DFT results

compound  symmetry  functional  remark  formation energy referenced to the R-3 phases of NaMnCl3 and LiMnCl3 [meV/atom]
Mn2LiNaCl6  R3  WC  doubtful: it includes the strain energy of another functional's geometry  2.985